- trigonal Te, -0.8% uniaxial strain along [11-20]: WC total energy per atom referenced to zero strain 0.304 meV per atom, uniaxial stress (tension positive) -0.378 GPa
- Na9Ga4 (Cmcm), -3% biaxial strain in the (001) plane: PET-OMat-S (machine-learned potential) total energy per atom referenced to zero strain 6.406 meV per atom, mean in-plane stress (negative in compression) -1.313 GPa
- rutile TiO2, -1% biaxial strain in the (001) plane: GGA-PBEsol total energy per atom referenced to zero strain 2.775 meV per atom, mean in-plane stress (negative in compression) -3.845 GPa
- Mo3S5Te, sheet, +2% biaxial strain in its plane: Stillinger-Weber (force field) total energy per atom referenced to zero strain 8.525 meV per atom, average in-plane stress σ_2D (+ tensile, − compressive) 2.189 N/m
- Pb2ZrTiO6 (I4mm), +1.6% uniaxial strain along [001]: GGA-PBEsol total energy per atom referenced to zero strain 0.609 meV per atom, uniaxial stress (tension positive) 1.069 GPa
- GaAl3N4 (P-43m), +2% biaxial strain in the (001) plane: WC total energy per atom referenced to zero strain 6.618 meV per atom, mean in-plane stress (negative in compression) 4.916 GPa
- VMoO5, atomically thin sheet, +1% uniaxial strain in its plane, at right angles to a shortest lattice vector: SevenNet-l3i5 (machine-learned potential) total energy per atom referenced to zero strain -0.203 meV per atom, uniaxial stress (tension positive) -0.150 N/m
- BaSnO2 (P4mm), -1.5% biaxial strain in the (001) plane: GGA-PBE total energy per atom referenced to zero strain 1.610 meV per atom, mean in-plane stress (negative in compression) -0.883 GPa
- fluorite-type CoSi2, +1% biaxial strain in the (001) plane: GFN1-xTB (tight binding) total energy per atom referenced to zero strain 1.207 meV per atom, mean in-plane stress (negative in compression) 1.500 GPa
- Ba2SnTiO6 (P4/mmm), +0.5% uniaxial strain along [100]: GGA-PBE total energy per atom referenced to zero strain 0.221 meV per atom, uniaxial stress (tension positive) 0.999 GPa
- GaAs, +2.4% biaxial strain in the (110) plane: r²SCAN total energy per atom referenced to zero strain 12.88 meV per atom, mean in-plane stress (negative in compression) 3.637 GPa
- HgS (P63mc), +2% uniaxial strain along [11-20], other dimensions held: GGA-PBEsol total energy per atom referenced to zero strain 2.593 meV per atom, uniaxial stress (tension positive) 1.619 GPa
- MnFe2Co (Cmmm), +3% biaxial strain in the (100) plane: GGA-PBEsol (remark: doubtful) total energy per atom referenced to zero strain 16.77 meV per atom
- NaO (P-62m), -1.6% biaxial strain in the (11-20) plane: LDA total energy per atom referenced to zero strain 2.613 meV per atom, mean in-plane stress (negative in compression) -2.412 GPa
- SiGe5N8 (Pm), +2.25% shear strain between [010] and [001]: PET-MAD-S 1.6+D3(BJ) (machine-learned potential) total energy per atom referenced to zero strain 1.435 meV per atom, shearing stress (τ) 1.730 GPa
- SnSi7C8 (P3m1), +1.6% biaxial strain in the (0001) plane: PET-OMAD-S (machine-learned potential) total energy per atom referenced to zero strain 8.849 meV per atom, mean in-plane stress (negative in compression) 7.780 GPa
- TiMoCoAu (P4mm), -0.8% biaxial strain in the (001) plane: PET-OMAD-S (machine-learned potential) total energy per atom referenced to zero strain 1.773 meV per atom, mean in-plane stress (negative in compression) -2.441 GPa
- Cu2Ti3TeP6O24 (R3), +3% biaxial strain in the (0001) plane, other dimensions held: r²SCAN total energy per atom referenced to zero strain 18.80 meV per atom, mean in-plane stress (negative in compression) 7.451 GPa
- HfZrO4 (P-4m2), +2.4% uniaxial strain along [001], other dimensions held: SevenNet-0 (machine-learned potential) total energy per atom referenced to zero strain 4.206 meV per atom, uniaxial stress (tension positive) 4.670 GPa
- TlTaO4 (Cmc21), -0.8% biaxial strain in the (001) plane: GGA-PBE total energy per atom referenced to zero strain 1.574 meV per atom, mean in-plane stress (negative in compression) -2.012 GPa
- Ta2O5 (Pmm2), +3% shear strain between [100] and [001]: GGA-PBEsol total energy per atom referenced to zero strain 2.524 meV per atom, shearing stress (τ) 2.171 GPa
- GaSb, -1.5% uniaxial strain along [110]: GGA-PBE total energy per atom referenced to zero strain 1.575 meV per atom, uniaxial stress (tension positive) -1.115 GPa
- Sc4InN5 (R-3m), -0.8% biaxial strain in the (0001) plane: SevenNet-0 (machine-learned potential) total energy per atom referenced to zero strain 1.724 meV per atom, mean in-plane stress (negative in compression) -2.941 GPa
- Bi2Te2S, sheet, +3.6% uniaxial strain along a shortest lattice vector: PET-OMat-S (machine-learned potential) total energy per atom referenced to zero strain 6.716 meV per atom, uniaxial stress (tension positive) 1.802 N/m
- SnS2 (I-42d), -1.2% biaxial strain in the (001) plane: WC total energy per atom referenced to zero strain 0.126 meV per atom, mean in-plane stress (negative in compression) -0.058 GPa
- Hf2ZrNb3N6 (P3m1), +2% biaxial strain in the (0001) plane, other dimensions held: MACE-MPA-0 (machine-learned potential) total energy per atom referenced to zero strain 15.60 meV per atom, mean in-plane stress (negative in compression) 10.26 GPa
- CsCl-type TiRu, +1.2% uniaxial strain along [110]: PET-OMat-S (machine-learned potential) total energy per atom referenced to zero strain 1.652 meV per atom, uniaxial stress (tension positive) 3.009 GPa
- ScCu2GaO4 (P-3m1), +1.5% biaxial strain in the (0001) plane: GGA-PBEsol total energy per atom referenced to zero strain 3.562 meV per atom, mean in-plane stress (negative in compression) 3.447 GPa
- Ga2TeSe (P-6m2), -1% uniaxial strain along [1-100]: PBE+D3(BJ) total energy per atom referenced to zero strain 0.620 meV per atom, uniaxial stress (tension positive) -0.737 GPa
- MgZn3O4 (Pmm2), -1.6% uniaxial strain along [100]: rigid-ion Morse (force field) total energy per atom referenced to zero strain 0.956 meV per atom, uniaxial stress (tension positive) -1.661 GPa
- Cu3AsSe4 (I-42m), +0.75% uniaxial strain along [001]: PET-OMat-S (machine-learned potential) total energy per atom referenced to zero strain 0.154 meV per atom, uniaxial stress (tension positive) 0.299 GPa
- double perovskite Ba2LiOsO6, +1.5% biaxial strain in the (111) plane, other dimensions held: PET-OMat-S (machine-learned potential) total energy per atom referenced to zero strain 3.539 meV per atom, mean in-plane stress (negative in compression) 2.698 GPa